Simulation summary

Br6LaRbTl2 (space group R3, rhombohedral), selenium-for-bromine substitution (2-fold site), 16.7% Se substitution by DFT (PBEsol) → net spin moment of the cell 0.962 μB, largest spin moment on one atom 0.245 μB